When an As-for-N substitution in wurtzite gallium nitride (charge +1, spin 1/2, about C1 symmetry, nucleus: N with 4 Ga at 1.93 to 1.97 Å, 3.2 Å from the atom with the most spin) is calculated with r²SCAN on HSE06 geometries (remark: in a test radical the isotropic part was over 25% off the all-electron value), the ¹⁴N isotropic hyperfine coupling constant is 9.84 MHz and the ¹⁴N anisotropic hyperfine constant b (A∥ = a + 2b) is 4.58 MHz.

We ran HSE06 hybrid DFT on B on Si's site in Si2N2O (Cmc21) (charge +1, spin 1, about C1 symmetry, nucleus: N with 1 B at 1.63 Å and 2 Si at 1.82 Å, with the most spin) and found that its ¹⁴N isotropic hyperfine coupling constant is 16.2 MHz, its ¹⁴N anisotropic hyperfine constant b (A∥ = a + 2b) is 19.3 MHz, its e²Qq/h (¹⁴N) is 3.91 MHz, its η<sub>EFG</sub> is 0.12, its N↑ − N↓ in the atom's Voronoi cell is 0.814 electrons and its site-projected net spin of s character (PAW sphere) is 0.022 electrons.

We ran r²SCAN on HSE06 geometries on the complex formed by a P-for-Si substitution and a P-for-Si substitution in beta-silicon nitride (charge +1, spin 1/2, about C1 symmetry, nucleus: N with 1 P at 1.69 Å and 2 Si at 1.72 to 1.76 Å, 1.69 Å from the atom with the most spin) (remark: this charge is never the stable one; in a test radical the isotropic part was over 25% off the all-electron value) and found that its ¹⁴N isotropic hyperfine coupling constant is 52.6 MHz and its ¹⁴N anisotropic hyperfine constant b (A∥ = a + 2b) is 4.44 MHz.

We ran HSE06 hybrid DFT on the Al self-interstitial in wurtzite aluminum nitride (P6<sub>3</sub>mc) (charge 0, spin 1/2, about Cs symmetry, nucleus: N with 5 Al at 1.85 to 2.11 Å, 3.26 Å from the atom with the most spin) and found that its ¹⁴N isotropic hyperfine coupling constant is 29.6 MHz, its ¹⁴N anisotropic hyperfine constant b (A∥ = a + 2b) is 2.79 MHz, its e²Qq/h (¹⁴N) is -1.86 MHz, its η<sub>EFG</sub> is 0.37, its N↑ − N↓ in the atom's Voronoi cell is 0.067 electrons and its site-projected net spin of s character (PAW sphere) is 0.010 electrons.